First-principles data

compound  symmetry  case  method  result
K6Li16Au7  Fm-3m  -  DFT-r2SCAN  shear modulus G 10 GPa; tensile modulus 26 GPa
Co3Cu6Ag2Au2Al6  I4/mmm  (001) surface  DFT-r2SCAN  E_surf 0.99 J/m²
CsCdAs  P63/mmc  -  a fit to the RPA's screening (on r²SCAN's bands)  range-separation parameter 1.08 Å⁻¹
lanthana (La2O3)  R-3c  (0001) facet  DFT-r2SCAN  E_surf 1.04 J/m²